First-principles data

compound & system & theory & remark & energy of the heaped or upright form less the flat-lying form [eV] \\
\hline
Co6 cluster adsorbed on clean TiN(100) & adsorbed without reacting with the surface & RPBE & the same calculation in r2SCAN+rVV10 missed its lab check & -1.02 \\